Simulation summary

Ga2AsSe (space group P4/mmm, No. 123) by r2SCAN+rVV10 => calculated density 6.33 g/cm³, E_compound − E_competing phases 275 meV per atom, atomization energy per atom 3.24 eV atom⁻¹, density of states at the Fermi level 0.22 per eV per atom
Sm2(CN2)3 (space group R-3c, No. 167) by r2SCAN => formation enthalpy -0.88 eV atom⁻¹
FeNi2 (space group Immm, No. 71), (110) face by r2SCAN => workfunction 4.98 eV
ordered Zr0.875Ti0.125V2O7 (space group R-3, No. 148) by r2SCAN => shear modulus G 32 GPa, Young's modulus 68 GPa
Fe48ZnSn15 (space group Fmm2, No. 42) by r2SCAN => average volume per atom 14.1 A^3/atom
AgGa31Sb8As24 (space group R3m, No. 160) by r2SCAN => magnetic moment per atom 0.00 μB per atom
Ag16Cu8PtP7Se32 (space group P1) by r2SCAN => maximum magnetic moment on an individual atom 0.15 μ_B, magnetic polarization J 0.00 T, energy of the lowest non-ferromagnetic order relative to the ferromagnetic state -6 meV per magnetic atom
MoCrB2 (space group I4_1md, No. 109) by r2SCAN => formation enthalpy -0.45 eV atom⁻¹